Computed values

At the r2SCAN+rVV10 level, a neutral Ge atom on Ga's site in clean GaN(10-10) (1.32 nm² cell) (remark: the reference has a trapped carrier, so it depends on that one's depth) shows an average Ge–host bond length in the topmost atomic layer of 1.90 Å, an average Ge–host bond length for Ge in the second atomic layer of 1.86 Å, an average bond length between Ge in the third atomic layer and its host neighbors of 1.88 Å, a mean length of the Ge atom's bonds to the host (in the fourth atomic layer) of 1.88 Å and a mean distance from germanium in the sixth atomic layer to its bonded host neighbours of 1.88 Å.